{"formula": "Sc6Os7Ni16", "sg": "Fm-3m", "xc": "DFT-PBE", "volume [Å³/atom]": 14.1}
{"formula": "MgCoTe2", "sg": "P-4m2", "xc": "DFT-PBEsol", "remark": "not the ground state", "volume [Å³/atom]": 27.4}
{"formula": "Cd3HgSe2Te2", "sg": "Pmm2", "case": "-1% biaxial strain in the (001) plane", "xc": "DFT (LDA)", "volume [Å³/atom]": 30.2}
{"formula": "tetragonal Ruddlesden-Popper Sr3Hf2O7", "xc": "DFT-PBEsol", "volume [Å³/atom]": 14.5}